At the HSE06 on r2SCAN geometries level, an Li atom dissolved interstitially in amorphous GeSe (+1 charge state, average over supercells) (remark: not checked against measurements; a learned potential made the glass) shows a barrier to migrate 10 Å from its lowest site of 0.58 eV. According to r2SCAN+rVV10 on rev-vdW-DF2 geometries, an ordered monolayer of the carboxylic acid C13H23F3O2 (R-COOH → RCOO* + H*, R = 12,12,12-trifluorododecyl, H* on a surface anion) on uncoated GaN(10-10) substrate (remark: this kind of calculation missed its lab check) has a packing density with the lowest energy per molecule (out of 2.43, 3.04 and 4.06) of 3.04 molecules/nm². According to LAK on r2SCAN geometries, an O atom (bonded to 1 Ga and 2 Zn; 3.33 Å from the defect) at an O vacancy (charge 0; the missing O was bonded to 2 Ga and 1 Zn; nearest metals Ga at 1.2 Å, Ga at 1.6 Å, Zn at 2.5 Å, Ga at 3.1 Å and Ga at 3.3 Å) in amorphous oxide of Ga and Zn in the atomic ratio 5:1 (remark: such values missed their lab check; a learned potential made the glass) has a quadrupole coupling C_Q of ¹⁷O of 4.60 MHz. According to r2SCAN on r2SCAN+rVV10 geometries, an S atom (in O2S; bonded to 2 O) of reacted SO2 (inserted into a surface Si-Si bond) on Si(100)-(2×1), with one OH and one H on each dimer, and every OH on the same side of the row (coverage 0.85 per nm²) (remark: the surface is metastable, as it has a lower form; other products may be lower) has a Bader charge of S (ground state) of 1.16 e. According to r2SCAN+rVV10, the etch step (*N)2(*NH)Si(OH) + H2O(g) + H2O(g) → (*N)2Si(OH)2···*NH2 + H2O(g) (H2O adding across the Si-N back bond (to *NH), with a second H2O as the proton's relay) on amorphous Si3N4 slab bearing 4.3 NH2 and 4.3 NH per square nanometer of surface (Si bound before reaction to one O (1.64 Å) and three N (1.71, 1.79 and 1.86 Å), 1.16 nm² in-plane cell) (remark: one patch of a glass that a learned potential made; one site of one small amorphous model; the surface is metastable, as it has a lower form) has a computed gap of the thin slab with its surface states (before the step) of 3.82 eV. According to RPBE on r2SCAN+rVV10 geometries, one Ca atom on suspended single-layer 1T-PtSe2 with a closest-spaced pair of V_Se, one per face (remark: not checked against measurements; leaving the opening costs more) has a barrier to pass through the sheet from where it lands of 1.52 eV. According to DFT-r2SCAN, crystalline Si3Ge (P-4m2) with 7.5×10²⁰ cm⁻³ of O impurities at 6.25% Ge-site occupancy (ordered alloy, periodic array of neutral dopants, at the undoped r2SCAN lattice, site symmetry mm2, no spin-orbit coupling) (remark: not checked against measurements) has an energy of the conduction valley at 0.33 of the way from Γ to Z relative to the band edge (undoped host) of 0.189 eV and a change on doping in the energy of the conduction valley at 0.33 of the way from Γ to Z relative to the band edge of -0.239 eV. According to DFT-r2SCAN, a free-standing 1.36 nm diameter [100] nanowire of TiSi2 (Cmcm) (36 atoms per repeat, as Ti12Si24) (remark: this method missed its lab check on elements' work functions; magnetic here, unlike the bulk, perhaps spuriously) has a work function of 4.68 eV. According to HISS, an O vacancy near the interface of SiO2 on Ge(001) (0.4 Å into the Ge from interface 2, at a site bonded to 2 Ge) (remark: one site in one model; one charge is only metastable; the same calculation in HSE06 missed its lab check) has a transition level above valence band of Ge (0/-1) of 2.15 eV and a transition level above valence band of Ge (0/-2) of 1.46 eV. According to r2SCAN+rVV10//rev-vdW-DF2, *N2O → *N2 + *O on CH2CHCH2*-precovered Ru(0001), 2.9 CH2CHCH2* nm⁻² (surface cell area 1.02 nm²) (remark: the same calculation in rev-vdW-DF2 missed its lab check on clean surfaces' barriers) has an activation barrier from the adsorbed reactant of 0.19 eV, a reverse activation barrier from the separately adsorbed products of 2.83 eV and an energy of the transition state relative to the gas-phase reactant of -1.61 eV. At the ωB97M-V/C-PCM//B3LYP-D4 level, the wet-etch reaction in which aqueous NH2O⁻ breaks the Ge-Ge bond of germanium modeled as a Ge(GeH3)2(OH)-GeH3 cluster (3 additional explicit water molecules, 1 M etchant, associative mechanism) (remark: this method missed its lab check; no saddle was found, so a constrained structure stands in for it) shows a Gibbs energy of the second transition state relative to the separated reactants (Ge-Ge breaks, 25 °C) of 50.1 kJ/mol. According to r2SCAN-D4//ωB97X-D3(BJ), the prereaction complex for gas-phase formation of Mo(CH2CHCHCH2)2(SiH3)2 from Mo(CH2CHCHCH2)2 and Si2H6 by oxidative addition (OA) (total spin 1) (remark: not checked against measurements) has an enthalpy at 298 K relative to the separated reactants of -48.2 kJ/mol. At the HSE06 ΔSCF on r2SCAN geometries level, a hydroxyl's O at an O vacancy holding two H (charge +2) in amorphous oxide of In and Ga in the atomic ratio 1:2 (remark: a learned potential made the glass; some sites aren't minima in HSE06; some sites include a lasting rearrangement of the glass) shows a scatter (1σ) of the core-level O 1s binding-energy shift (over 8 sites) of 0.43 eV. According to PBEsol ΔSCF on r2SCAN+rVV10 geometries, a C atom (in C2H3O2; bonded to 2 O and C) of reacted acetic acid (split into C2H3O2 (on Zr) and H (on O)) on hydroxylated monoclinic ZrO2(001), with 7.5 bridging OH per nm² (coverage 0.93 per nm²) (remark: its lab check passed, but had no case like this; other products may be lower; less sure, as electrons probably drifted into a level that the hole pulls down) has a core-level C 1s binding energy (from the vacuum level of the adsorbate-free surface, calibrated to one measured line) of 293.34 eV. At the PBEsol on HSE06 geometries level, the Mg_Si-Ga_Si associate in 4H-SiC (4H polytype, charge -1, spin 1, on the hexagonal site of Si and the quasi-cubic site of Si, about C1 symmetry, nucleus: Mg with 4 C at 2.06 to 2.16 Å, part of the defect, 2.11 Å from the atom with the most spin) (remark: the ground state is unsure; the isotropic part lacks core polarization) shows an isotropic ²⁵Mg hyperfine coupling a of 1.97 MHz and an axial ²⁵Mg hyperfine coupling b (A∥ = a + 2b) of 1.35 MHz. According to DFT-r2SCAN, an O atom (bonded to 2 In and 1 Zn; 2.76 Å from the defect) at interstitial H (charge +1; as a hydroxyl; nearest metals Zn at 2.4 Å, Zn at 2.5 Å, Zn at 2.6 Å, In at 2.7 Å and Zn at 3.0 Å) in amorphous oxide of In and Zn in the atomic ratio 1:2 (remark: such values missed their lab check; a learned potential made the glass) has a quadrupole coupling C_Q of ¹⁷O of 4.36 MHz and a field-gradient asymmetry η of 0.45. According to r2SCAN+rVV10, the reaction Mn* + 2 Cl* + 2 CH3OH(g) → Mn vacancy + Mn(OCH3)2(g) + 2 HCl(g) at a top Mn atom (originally bonded to 5 Cl) on (10-14) MnCl2 (1.58 nm² surface cell) (remark: this method missed its lab check on which materials etch) has an overall reaction energy per atom removed of 4.58 eV. According to r2SCAN molecular dynamics, one impact of a neutral 50 eV Ar atom on α-quartz SiO2(0001) with 9.7 geminal silanols per nm² after 6.3 OH per nm² were exchanged for Cl (0° incidence, line of flight 1.52 Å from Cl located 0.7 Å above the top and 1.33 Å from O located 2.2 Å under the top, surface temperature 0 K, at the frame of greatest force on the projectile) (remark: one trajectory, not a mean) has a force on the projectile of 23.9 eV/Å, a distance from the projectile to the nearest O atom of 1.65 Å and a depth of the projectile (below the host's highest atom, negative above it) of 1.49 Å. According to LAK on r2SCAN geometries, an O atom (bonded to 2 In and 2 Zn at 1.94 to 2.17 Å) in amorphous oxide of In and Zn in the atomic ratio 2:1 (melt-quench model no. 8, without defects) (remark: such values missed their lab check; a learned potential made the glass) has a quadrupole coupling C_Q of ¹⁷O of 2.05 MHz. At the DD-PBE0 on HSE06 geometries level, the B_Si-Al_Si associate in sinoite (Si2N2O) (charge +1, spin 3/2, about C1 symmetry, nucleus: Si with 1 O at 1.61 Å and 3 N at 1.69 to 1.78 Å, 1.78 Å from the atom with the most spin) (remark: the isotropic part lacks core polarization) shows an isotropic ²⁹Si hyperfine coupling a of 10.2 MHz and an axial ²⁹Si hyperfine coupling b (A∥ = a + 2b) of -0.13 MHz. According to LC-ωPBE-D3(BJ)/SMD//B3LYP-D4, silicon oxidation by aqueous H2SO5 in the cluster approximation (Si-Si bond of Si(SiH3)2F-SiH3) (3 more H2O in the explicit shell, preassociated etchant at 1 mol/L, alternative to the lowest route, oxidation in one elementary step) (remark: this method missed its lab check) has a Gibbs energy barrier at 25 °C (largest rise from the reactants or any minimum reached first) of 123.3 kJ/mol. At the r2SCAN+rVV10 level, P42/nmc tetragonal Hf0.5Zr0.5O2 containing 3.12% silicon and 3.12% cerium on the metal sites (fully relaxed, single Hf15Zr15SiCeO64 SQS) (remark: the tetragonal cell is distorted, and is tetragonal only on average) shows a volume per cation site of 33.59 Å³. At the DFT-PBEsol level, Cl at a vacancy of Si near Si on Ni's site in cubic NiSi2 (Fm-3m) (remark: not checked against measurements; the real crystal may never be dilute in its defects) shows a formation energy relative to that of off-center Cl on Ni's site of -0.56 eV. According to RPBE//r2SCAN+rVV10, the removal of one surface atom as GeH3(g) on germanium (111) surface, fully hydrogen-terminated with one H per top Ge atom, after adsorbing 4.8 H per nm² (1.25 nm² surface cell) (remark: not checked against measurements; a rebuilt layer, which a real surface needn't reach; an upper bound) has a removal energy (at the easiest site found, with any ligands taken from the surface) of 2.23 eV. According to HSE06 on r2SCAN geometries, an O atom (bonded to 2 Ga and 2 Zn; 2.78 Å from the defect) at interstitial H (charge -1; as a hydroxyl; nearest metals Ga at 2.4 Å, Ga at 2.4 Å, Zn at 2.6 Å, Ga at 3.2 Å and Ga at 3.3 Å) in InGaZnO4 quenched into the amorphous state at 3 K ps⁻¹ (remark: such values missed their lab check; a learned potential made the glass; it may ionize in a larger cell; metals trap two of the electrons, and in HSE06 such forms are almost never as stable as charge +1) has a quadrupole coupling C_Q of ¹⁷O of 3.35 MHz. At the DD-RSH-CAM level, an Ir_Pb center in rhombohedral ordered PbZr0.5Ti0.5O3 (R3m) (3a site, CN = 9 (O), d_avg = 2.77 Å) shows a distance from the Ir atom to its nearest neighbour, O (charge 0) of 1.97 Å, a displacement of the Ir atom from the lattice site (charge 0) of 1.50 Å, a distance from the Ir atom to its nearest neighbour, O (charge -1) of 2.06 Å and a displacement of the Ir atom from the lattice site (charge -1) of 1.59 Å. At the rev-vdW-DF2//r2SCAN+rVV10 level, the reaction N2H4(g) + H* → N2H3* + H2(g) (exchange with a surface group; the molecule's H atom bonds to the surface group's H atom, and the rest of the molecule stays on the surface) at a surface Al atom on otherwise clean AlN(10-10) (1.23 nm² supercell) (remark: not checked against measurements; a higher saddle may lie on the way; the barrier may be largely the molecule's release from another site; the saddle covers only a later part of the step; the saddle may be that of another motion) shows an activation barrier (from the adsorbed state) of 1.56 eV, a transition-state energy (relative to the separated reactants) of -1.12 eV and an overall barrier (largest rise from any state to a later one, desorption included) of 1.75 eV. At the PBEsol on r2SCAN geometries level, Y substituted at the Ti position in non-crystalline Ti38B25N37 (averaged over sites) (remark: not checked against measurements; a learned potential made the glass; only 2 sites gave a value; sites were chosen for an easy hop of the host's atom) shows a binding energy to a neighbouring Ti vacancy (positive if they attract) of 0.72 eV and an activation energy of the vacancy hop relative to Ti's own (barrier difference less binding) of -1.54 eV. At the DFT-r2SCAN level, a freestanding (100) thin film (t = 2.29 nm) of cubic ZrN (Fm-3m) (number of atomic layers N = 10) (remark: not checked against measurements) shows an excess energy over the bulk crystal (0 K) of 0.102 eV/atom and an excess energy per nominal surface area (0 K) of 1.55 J/m². At the r2SCAN-D4//ωB97X-D3(BJ) level, gaseous Ru(SiCl3)Cl3 shows an energy of the triplet relative to the singlet of 5.2 kJ/mol. According to r2SCAN+rVV10, initially bare Cu2O(111), after adsorbing 7.3 HBr per nm² (1.24 nm² cell) (remark: a rebuilt layer, which a real surface needn't reach) has a shift of the vacuum level from the unmodified surface (against the potential deep in the slab) of 0.14 eV. At the r2SCAN+rVV10 level, the reaction O-H* + O-InCl2* → (O)2InCl* + HCl (later ligand exchange; following O-H* + InCl3 → O-InCl2* + HCl; the grafted In is bonded to one O and one OH of the surface) on hydroxylated bixbyite In2O3(111) with 3.4 bridging OH/nm² (1.78 nm² surface cell) (remark: this method missed its lab check on barriers) shows an activation barrier of 2.24 eV, a reverse barrier (from an intermediate) of 0.15 eV and an overall barrier (largest rise from any state to a later one, desorption included) of 2.66 eV.